Calculated properties

Formula, Space group, Theory, Volume [Å³/atom]
Pb3Ge7, No. 119, DFT (PBEsol), 27.6